Simulation summary

HfNb<sub>2</sub>Mo (013) surface [Immm, #71] by DFT-r2SCAN => surface energy 2.36 J m⁻²